Compound  Symmetry  Case  Theory  Remark  Calculated electronic band gap [eV]
RhNiZn2  Fm-3m  (110) surface, 8.2 Å film  LDA  -  0.00
HfMoGe  Pnma, no. 62  (001) facet, 4.1 Å thick layer  PBEsol+DMFT  -  0.00
BeCdSn$_{2}$As$_{4}$  I$\bar{4}$, no. 82  (100) facet, 8.7 Å thick layer  r2SCAN+rVV10  -  0.80
AgHg$_{2}$GaSe$_{4}$  I$\bar{4}$2m, no. 121  -  PBE0-1/3  -  1.65
Pd$_{3}$In$_{2}$As  Cmc2$_{1}$, no. 36  -  HISS  -  0.00
BaSrPtSi  -  slab model of the (11$\bar{2}$0) surface, slab thickness of about 11 Å, indexed in the ordered cell, Ba atoms nearest the surface replaced with Ca  HSE06  -  0.00
ordered Hf$_{0.5}$Ti$_{0.5}$Ge$_{2}$  C2/m, no. 12  (110) facet, 5.9 Å thick layer  PBEsol  -  0.00
KSr2RuO5  Immm  -  HSE06  not the ground state  1.97